Q: What does r²SCAN+rVV10 give for a shorted metal-ferroelectric-metal structure of Pca2_1 Hf₀.₅Zr₀.₅O₂(001) with O-terminated RuO₂(100) as top and bottom electrodes (8 cation planes thick, ordered alloy, rutile RuO2 strained to fit the film, abrupt single-domain model, polarization counted from cubic fluorite, with 1 O added for each outermost cation at its top interface, polarized toward the top interface, at the interface that the polarization points away from) (remark: not checked against measurements)?
A: The areal density of contacts from the film's Hf to the electrode's Ru is 7.6 per nm², the shortest length of contacts from the film's Hf to the electrode's Ru is 3.01 Å and the mean length of contacts from the film's Hf to the electrode's Ru is 3.42 Å.